rev-vdW-DF2//r2SCAN+rVV10 gives acetylacetone (enol) adsorbed on Si(100)-(2×1), with one H on each dimer atom (coverage 0.85 per nm², reacted: C5H9O2 (with H from the surface, on Si)) (remark: not checked against measurements; other products may be lower) a reactive adsorption energy from the gas (negative if exothermic) of -1.04 eV.
r2SCAN+rVV10 gives trisilylamine adsorbed on dried amorphous SiO2, with strained, exposed Si and 1.4 free OH per nm² (coverage 0.69 per nm², reacted: split into Si2NH6 (on Si) and SiH3 (on O), 1 Si-N bond opened) (remark: this method missed its lab check; one small patch, and a learned potential made the glass; the surface is metastable, as it has a lower form; other products may be lower) a reactive adsorption energy from the gas (negative if exothermic) of -2.53 eV.